According to GGA-PBE, LaNiSnH2 in P63/mmc (-3% [0001] uniaxial strain) has a DOS within ~0.2 eV of E_F of 0.364 states/eV per atom, a strain energy E_s of 3.814 meV per atom and a tension-positive uniaxial stress of -2.961 GPa.
According to PBE+D3(BJ), indium oxybromide (InOBr) in Pmmn (under uniaxial strain of +4.5% in the [010] direction, other dimensions fixed) has a strain energy E_s of 12.10 meV per atom and a tension-positive uniaxial stress of 3.898 GPa.
At the GGA-PBEsol level, Zn2GaSi in Fm-3m (at 12 GPa) (remark: doubtful: the k-mesh, or the interpolation on it, may be too coarse) shows a DOS within ~0.2 eV of E_F of 0.409 states/eV per atom and a mean carrier speed at the Fermi energy of 11.38 10⁵ m/s.
At the GGA-PBEsol level, TiGe in P4/nmm shows an E_form of -0.5 eV/atom.
According to GGA-PBE, γ-TiAl in P4/mmm (at 1.5 GPa) has a DOS within ~0.2 eV of E_F of 0.908 states/eV per atom, a mean carrier speed at the Fermi energy of 3.664 10⁵ m/s, a Drude plasma energy ħω_p averaged over directions of 4.847 eV, an ω_p (basal plane) of 5.012 eV, a c-axis unscreened plasma energy of 4.500 eV and a ρ_0λ averaged over transport directions of 8.839 10⁻¹⁶ Ω m².
According to SevenNet-l3i5 (machine-learned potential), TaNbCN in Pm has a V/N of 11 A^3/atom.
At the WC level, an atomically thin sheet of LuTaS2Se2 (isotropic in-plane strain of +0.5%) shows a theoretical band gap of 0.0 eV.
At the r2SCAN meta-GGA level, ordered YTa0.5Nb0.5O4 in P2 shows a m_h* (harmonic average over directions) of 1.822 m₀.